{"formula": "Y₅Si₃", "sg": "P6₃/mcm, No. 193", "case": "crystal structure from r2SCAN", "xc": "r²SCAN + spin-orbit coupling + Boltzmann transport with a constant mean free path", "remark": "not checked against measurements", "transverse orbital magnetoresistance Δρ/ρ at Bλ = 100 T nm (averaged over three axes) [%]": 2.1, "transverse orbital magnetoresistance Δρ/ρ at Bλ = 1000 T nm (averaged over three axes) [%]": 37, "longitudinal orbital magnetoresistance Δρ/ρ at Bℓ = 100 T nm, averaged over three axes [%]": 0.72, "longitudinal orbital magnetoresistance Δρ/ρ at Bℓ = 1000 T nm, averaged over three axes [%]": 9.9}
{"formula": "Sr5Sn3", "sg": "I4/mcm", "case": "r2SCAN structure", "xc": "PBEsol + Boltzmann transport with a constant mean free path", "remark": "not checked against measurements; the structure isn't fully relaxed", "transverse orbital magnetoresistance Δρ/ρ at Bλ = 100 T nm (averaged over three axes) [%]": 4.4, "transverse orbital magnetoresistance Δρ/ρ at Bλ = 1000 T nm (averaged over three axes) [%]": 120, "longitudinal orbital magnetoresistance Δρ/ρ at Bℓ = 100 T nm, averaged over three axes [%]": 0.99, "longitudinal orbital magnetoresistance Δρ/ρ at Bℓ = 1000 T nm, averaged over three axes [%]": 9.9}
{"formula": "Ca₃Pb", "sg": "Pm3̄m, No. 221", "case": "crystal structure from r2SCAN", "xc": "r²SCAN + Boltzmann transport with a constant mean free path", "remark": "not checked against measurements; its Fermi surface is small, so slight doping could change this greatly; it has a gap, or nearly one, in some functional, so may be no metal; the lattice has imaginary phonons at 295 K in one or more functionals", "transverse orbital magnetoresistance Δρ/ρ at Bλ = 100 T nm (averaged over three axes) [%]": 9.9, "transverse orbital magnetoresistance Δρ/ρ at Bλ = 1000 T nm (averaged over three axes) [%]": 240, "longitudinal orbital magnetoresistance Δρ/ρ at Bℓ = 100 T nm, averaged over three axes [%]": 5.7, "longitudinal orbital magnetoresistance Δρ/ρ at Bℓ = 1000 T nm, averaged over three axes [%]": 30}
{"formula": "YCBr", "sg": "C2/m, No. 12", "case": "r²SCAN meta-GGA geometry, axes labelled c, a, b from longest to shortest", "xc": "HSE06 + Boltzmann transport with a constant mean free path", "remark": "not checked against measurements; without dispersion, so weakly bound layers or chains may lie too far apart", "transverse orbital magnetoresistance Δρ/ρ at Bλ = 100 T nm (averaged over three axes) [%]": 0.77, "transverse orbital magnetoresistance Δρ/ρ at Bλ = 1000 T nm (averaged over three axes) [%]": 40, "longitudinal orbital magnetoresistance Δρ/ρ at Bℓ = 100 T nm, averaged over three axes [%]": 0.48, "longitudinal orbital magnetoresistance Δρ/ρ at Bℓ = 1000 T nm, averaged over three axes [%]": 18}
{"formula": "Al₈Mo₃", "sg": "C2/m, No. 12", "case": "r²SCAN meta-GGA geometry, axes labelled c, a, b from longest to shortest", "xc": "r²SCAN + Boltzmann transport with a constant mean free path", "remark": "not checked against measurements; its Fermi surface is small, so slight doping could change this greatly; it has a gap, or nearly one, in some functional, so may be no metal", "transverse orbital magnetoresistance Δρ/ρ at Bλ = 100 T nm (averaged over three axes) [%]": 3.8, "transverse orbital magnetoresistance Δρ/ρ at Bλ = 1000 T nm (averaged over three axes) [%]": 190, "longitudinal orbital magnetoresistance Δρ/ρ at Bℓ = 100 T nm, averaged over three axes [%]": 0.66, "longitudinal orbital magnetoresistance Δρ/ρ at Bℓ = 1000 T nm, averaged over three axes [%]": 5.2}
{"formula": "Ti₃Rh₂In₃", "sg": "P6̄2m, No. 189", "case": "crystal structure from r2SCAN", "xc": "r²SCAN + spin-orbit coupling + Boltzmann transport with a constant mean free path", "remark": "not checked against measurements", "transverse orbital magnetoresistance Δρ/ρ at Bλ = 100 T nm (averaged over three axes) [%]": 2.3, "transverse orbital magnetoresistance Δρ/ρ at Bλ = 1000 T nm (averaged over three axes) [%]": 69, "longitudinal orbital magnetoresistance Δρ/ρ at Bℓ = 100 T nm, averaged over three axes [%]": 0.72, "longitudinal orbital magnetoresistance Δρ/ρ at Bℓ = 1000 T nm, averaged over three axes [%]": 11}
{"formula": "D022 TaPd₃", "sg": "I4/mmm, No. 139", "case": "crystal structure from r2SCAN", "xc": "HSE06 + Boltzmann transport with a constant mean free path", "remark": "not checked against measurements", "transverse orbital magnetoresistance Δρ/ρ at Bλ = 100 T nm (averaged over three axes) [%]": 0.26, "transverse orbital magnetoresistance Δρ/ρ at Bλ = 1000 T nm (averaged over three axes) [%]": 15, "longitudinal orbital magnetoresistance Δρ/ρ at Bℓ = 100 T nm, averaged over three axes [%]": 0.18, "longitudinal orbital magnetoresistance Δρ/ρ at Bℓ = 1000 T nm, averaged over three axes [%]": 12}
{"formula": "simple cubic Sb", "case": "crystal structure from r2SCAN", "xc": "PBEsol + Boltzmann transport with a constant mean free path", "remark": "not checked against measurements; without dispersion, so weakly bound layers or chains may lie too far apart; the lattice has imaginary phonons at 295 K in one or more functionals", "transverse orbital magnetoresistance Δρ/ρ at Bλ = 100 T nm (averaged over three axes) [%]": 1.0, "transverse orbital magnetoresistance Δρ/ρ at Bλ = 1000 T nm (averaged over three axes) [%]": 25, "longitudinal orbital magnetoresistance Δρ/ρ at Bℓ = 100 T nm, averaged over three axes [%]": 0.20, "longitudinal orbital magnetoresistance Δρ/ρ at Bℓ = 1000 T nm, averaged over three axes [%]": 5.2}
{"formula": "Ca2Ag7", "sg": "Cmcm", "case": "r2SCAN structure, axes b < a < c", "xc": "LAK + Boltzmann transport with a constant mean free path", "remark": "not checked against measurements", "transverse orbital magnetoresistance Δρ/ρ at Bλ = 100 T nm (averaged over three axes) [%]": 6.5, "transverse orbital magnetoresistance Δρ/ρ at Bλ = 1000 T nm (averaged over three axes) [%]": 99, "longitudinal orbital magnetoresistance Δρ/ρ at Bℓ = 100 T nm, averaged over three axes [%]": 3.1, "longitudinal orbital magnetoresistance Δρ/ρ at Bℓ = 1000 T nm, averaged over three axes [%]": 40}
{"formula": "CsCl-type YCu", "case": "crystal structure from r2SCAN", "xc": "LAK + Boltzmann transport with a constant mean free path", "remark": "not checked against measurements", "transverse orbital magnetoresistance Δρ/ρ at Bλ = 100 T nm (averaged over three axes) [%]": 0.38, "transverse orbital magnetoresistance Δρ/ρ at Bλ = 1000 T nm (averaged over three axes) [%]": 16, "longitudinal orbital magnetoresistance Δρ/ρ at Bℓ = 100 T nm, averaged over three axes [%]": 0.086, "longitudinal orbital magnetoresistance Δρ/ρ at Bℓ = 1000 T nm, averaged over three axes [%]": 1.9}
{"formula": "ZrAs₂", "sg": "Pnma, No. 62", "case": "r²SCAN meta-GGA geometry, axes labelled c, a, b from longest to shortest", "xc": "r²SCAN + Boltzmann transport with a constant mean free path", "remark": "not checked against measurements", "transverse orbital magnetoresistance Δρ/ρ at Bλ = 100 T nm (averaged over three axes) [%]": 4.4, "transverse orbital magnetoresistance Δρ/ρ at Bλ = 1000 T nm (averaged over three axes) [%]": 120, "longitudinal orbital magnetoresistance Δρ/ρ at Bℓ = 100 T nm, averaged over three axes [%]": 1.3, "longitudinal orbital magnetoresistance Δρ/ρ at Bℓ = 1000 T nm, averaged over three axes [%]": 23}
{"formula": "hexagonal ReB2", "sg": "P63/mmc", "case": "r2SCAN structure", "xc": "r²SCAN + Boltzmann transport with a constant mean free path", "remark": "not checked against measurements", "transverse orbital magnetoresistance Δρ/ρ at Bλ = 100 T nm (averaged over three axes) [%]": 0.15, "transverse orbital magnetoresistance Δρ/ρ at Bλ = 1000 T nm (averaged over three axes) [%]": 7.6, "longitudinal orbital magnetoresistance Δρ/ρ at Bℓ = 100 T nm, averaged over three axes [%]": 0.063, "longitudinal orbital magnetoresistance Δρ/ρ at Bℓ = 1000 T nm, averaged over three axes [%]": 3.6}
{"formula": "BaCu₈As₄", "sg": "I4/m, No. 87", "case": "crystal structure from r2SCAN", "xc": "r²SCAN + spin-orbit coupling + Boltzmann transport with a constant mean free path", "remark": "not checked against measurements", "transverse orbital magnetoresistance Δρ/ρ at Bλ = 100 T nm (averaged over three axes) [%]": 2.2, "transverse orbital magnetoresistance Δρ/ρ at Bλ = 1000 T nm (averaged over three axes) [%]": 53, "longitudinal orbital magnetoresistance Δρ/ρ at Bℓ = 100 T nm, averaged over three axes [%]": 1.1, "longitudinal orbital magnetoresistance Δρ/ρ at Bℓ = 1000 T nm, averaged over three axes [%]": 22}
{"formula": "Ti₂Ga₃", "sg": "P4/m, No. 83", "case": "crystal structure from r2SCAN", "xc": "HSE06 + Boltzmann transport with a constant mean free path", "remark": "not checked against measurements", "transverse orbital magnetoresistance Δρ/ρ at Bλ = 100 T nm (averaged over three axes) [%]": 1.7, "transverse orbital magnetoresistance Δρ/ρ at Bλ = 1000 T nm (averaged over three axes) [%]": 53, "longitudinal orbital magnetoresistance Δρ/ρ at Bℓ = 100 T nm, averaged over three axes [%]": 0.63, "longitudinal orbital magnetoresistance Δρ/ρ at Bℓ = 1000 T nm, averaged over three axes [%]": 18}
{"formula": "MoP", "sg": "P-6m2", "case": "r2SCAN structure", "xc": "LAK + Boltzmann transport with a constant mean free path", "remark": "not checked against measurements", "transverse orbital magnetoresistance Δρ/ρ at Bλ = 100 T nm (averaged over three axes) [%]": 0.16, "transverse orbital magnetoresistance Δρ/ρ at Bλ = 1000 T nm (averaged over three axes) [%]": 7.5, "longitudinal orbital magnetoresistance Δρ/ρ at Bℓ = 100 T nm, averaged over three axes [%]": 0.047, "longitudinal orbital magnetoresistance Δρ/ρ at Bℓ = 1000 T nm, averaged over three axes [%]": 2.9}
{"formula": "La2PI2", "sg": "P-3m1", "case": "r2SCAN structure", "xc": "r²SCAN + spin-orbit coupling + Boltzmann transport with a constant mean free path", "remark": "not checked against measurements; without dispersion, so weakly bound layers or chains may lie too far apart", "transverse orbital magnetoresistance Δρ/ρ at Bλ = 100 T nm (averaged over three axes) [%]": 0.52, "transverse orbital magnetoresistance Δρ/ρ at Bλ = 1000 T nm (averaged over three axes) [%]": 34, "longitudinal orbital magnetoresistance Δρ/ρ at Bℓ = 100 T nm, averaged over three axes [%]": 0.20, "longitudinal orbital magnetoresistance Δρ/ρ at Bℓ = 1000 T nm, averaged over three axes [%]": 14}